{"formula": "amorphous InGaZnO4 with a low mass density of 4.75 g cm⁻³", "case": "O atom (bonded to 3 In and 1 Zn; 2.79 Å from the defect) at interstitial H (charge -1; as H on metal; nearest metals Ga at 1.7 Å, In at 2.0 Å, In at 2.4 Å, In at 3.2 Å and Ga at 3.4 Å)", "xc": "LAK on r2SCAN geometries", "remark": "such values missed their lab check; a learned potential made the glass; usually not the lowest form at this charge", "¹⁷O quadrupolar coupling constant C_Q [MHz]": 1.40}
{"formula": "Ge", "case": "substitutional silver dopant (AgGe), N↑ − N↓ equivalent to 0 μB at q = +1 and 1 μB at q = 0", "xc": "DFT-HSE06", "remark": "the spin is unsure", "charge-state transition level (0/+) referenced to the VBM [eV]": 0.07, "donor ionization energy (0/+) [eV]": 0.72, "measured": "Ge (Fd-3m): defect level above the valence band 0.035 eV (for Ag, donor, +/0, DLTS), defect level above the valence band 0.035 eV (for Ag, donor, substitutional, DLTS)"}
{"formula": "bare Ru(0001) slab", "case": "reaction Ru(chd)(CO)3 → C9H7O3Ru* + H* (by C-H scission; Ru(chd)(CO)3 = tricarbonyl(1,3-cyclohexadiene)ruthenium) at a full inhibitor layer of trimethoxy(propyl)silane (bound by Si(nPr)(OMe)3 → SiC6H15O3* + ½ H2; 1.9 per nm²), surface cell area 1.57 nm²", "xc": "r2SCAN+rVV10", "remark": "not checked against measurements; no path to this product was searched; the inhibitors move aside, over an unknown barrier", "reaction energy from the separated reactants to the adsorbed products [eV]": -1.60}
{"formula": "HfSiO4", "sg": "I4_1/amd", "case": "interstitial hydrogen (H_{i}), charge 0, spin 1/2, about C2 symmetry, nucleus: Hf with 8 O at 2.11 to 2.26 Å, 3.23 Å from the atom with the most spin, mean of 2 alike", "xc": "DFT-HSE06", "remark": "this charge is never the stable one", "site spin magnetisation (Voronoi-cell integration) [electrons]": 0.002, "Nd↑ − Nd↓ in the atom's PAW sphere [electrons]": 0.002}